Calculated properties

We ran r2SCAN on trigonal YGaN2 (space group #156) (under 3 GPa) and found that its theoretical smallest direct gap is 1.581 eV.
When orthorhombic CS2 (space group #64) is calculated with PBE0, the theoretical smallest direct gap is 4.566 eV.
We ran PBE0 on orthorhombic Y3NbO7 (space group #63) (+1.6% equibiaxial strain in (001)) and found that its theoretical smallest direct gap is 5.377 eV.
When C4H12Si (space group Pnma) (at 4 GPa) is calculated with rVV10, the theoretical smallest direct gap is 6.248 eV.